Simulation summary

Task: estimate the PET-OMat-S (machine-learned potential) result for Ga4InAs3Sb2 (R3m) (remark: without LO-TO splitting).
Answer: top zone-centre optical mode 244 cm-1